crystal	space group	case	theory	remark	A<sub>iso</sub>(¹⁷⁷Hf) [MHz]	¹⁷⁷Hf anisotropic hyperfine parameter b (A∥ = a + 2b) [MHz]
monoclinic hafnia	P2<sub>1</sub>/c	Zr–Sr defect pair (ZrHf–SrHf), charge -1, spin 1/2, about C1 symmetry, nucleus: Hf with 7 O at 2.03 to 2.28 Å, 3.89 Å from the atom with the most spin	PBEsol on HSE06 geometries	the isotropic part lacks core polarization	3.77	3.92